Task: estimate the PET-OMat-S (machine-learned potential) result for Ga6InP2N2Sb3 (Cm) (remark: doubtful: the cell and its end members may not have kept one structure).
Answer: energy of mixing from InGa6P4Sb3 and InGa6N4Sb3 in the Cm structure 49.81 meV/atom